Calculated properties

HSE12+SOC run on ZnNiPtHf (F4̄3m, #216) (remark: without LO-TO splitting) finished: highest zone-center phonon = 167 cm⁻¹
PBEsol run on Au₂ZrMg (P6₃/mmc, #194) (remark: without LO-TO splitting) finished: highest zone-center phonon = 303 cm⁻¹